DFT (r2SCAN) predicts that Sn3PtMg4 (space group P4/mmm) has a unscreened plasma energy of free electrons of 8.00 eV, a least unscreened plasma energy over polarisations of 5.30 eV, a lowest plasmon of 12.98 eV, a plasmonic quality −ε1/ε2 at 633 nm of 1.7, a sunlight absorbed by an opaque piece of 18 % and a daylight through a 10 nm film of 24 %.
DFT (r2SCAN) predicts that Zn5Ba2Si (space group Cmcm) has a unscreened plasma energy of free electrons of 2.39 eV, a least unscreened plasma energy over polarisations of 2.10 eV, a lowest plasmon of 10.57 eV, a plasmonic quality −ε1/ε2 at 633 nm of 0.50, a sunlight absorbed by an opaque piece of 40 % and a daylight through a 10 nm film of 31 %.
DFT (r2SCAN) gives LiMgPtGe (space group F-43m) a unscreened plasma energy of free electrons of 6.44 eV, a lowest plasmon of 2.11 eV, a width of clear window above plasmon of 0.00 eV, a plasmonic quality −ε1/ε2 at 633 nm of 0.97, a sunlight absorbed by an opaque piece of 38 % and a daylight through a 10 nm film of 75 %.
r²SCAN+rVV10 predicts that AsTe2 (space group C2/m) has a unscreened plasma energy of free electrons of 4.08 eV, a least unscreened plasma energy over polarisations of 2.90 eV, a sunlight absorbed by an opaque piece of 42 %, a daylight through a 10 nm film of 12 % and a mean interband ε2 from 800 to 2500 nm of 16.
DFT (r2SCAN) gives Al3InPt4Sr2 (space group P-4m2) a unscreened plasma energy of free electrons of 5.00 eV, a least unscreened plasma energy over polarisations of 3.51 eV, a lowest plasmon of 12.08 eV, a plasmonic quality −ε1/ε2 at 633 nm of 0.90, a sunlight absorbed by an opaque piece of 31 % and a daylight through a 10 nm film of 34 %.
DFT (r2SCAN) gives Al2Cu3Sc (space group P63/mmc) a unscreened plasma energy of free electrons of 4.73 eV, a least unscreened plasma energy over polarisations of 2.65 eV, a lowest plasmon of 14.90 eV, a plasmonic quality −ε1/ε2 at 633 nm of 0.20, a sunlight absorbed by an opaque piece of 37 % and a daylight through a 10 nm film of 23 %.
r²SCAN+rVV10 gives PdNi3Te8 (space group C2/m) a unscreened plasma energy of free electrons of 4.31 eV, a least unscreened plasma energy over polarisations of 3.84 eV, a lowest plasmon of 17.90 eV, a plasmonic quality −ε1/ε2 at 633 nm of 0.30, a sunlight absorbed by an opaque piece of 41 % and a daylight through a 10 nm film of 28 %.
DFT (r2SCAN) predicts that Ti3Co2Al (space group P4/mmm) has a unscreened plasma energy of free electrons of 2.73 eV, a least unscreened plasma energy over polarisations of 2.49 eV, a lowest plasmon of 15.92 eV, a sunlight absorbed by an opaque piece of 46 %, a daylight through a 10 nm film of 19 % and a width of hyperbolic range of 0.00 eV.